First-principles data

MEAM (force field) gives Ni₆FeMn in P4/mmm (-2% (001) biaxial strain) an energy relative to the unstrained cell of 7.414 meV/atom and a mean in-plane stress, positive in tension of -5.454 GPa.